Experimentally, unstrained Nb3Si (hexagonal) has a density of 7.8 g/cm³. Calculations on Cr3Si-type Nb$_3$Si (+1% biaxial strain in the (001) plane) with r2SCAN yield a density ρ of 7.597 g/cm3, a mean nearest-neighbour distance of 2.616 Å, a smallest first-neighbour distance of silicon of 2.845 Å, a longest Si–X distance (X = first-shell neighbor) of 2.872 Å and a strain along the (001) plane normal of -0.784 %.